## gaseous Ru(allyl)Br(CO)2, name: (allyl)bromodicarbonylruthenium
ωB97X-D3(BJ) results
C-Ru-C angle: 89 degrees
smallest C-Ru-allyl angle: 99 degrees
largest C-Ru-allyl angle: 136 degrees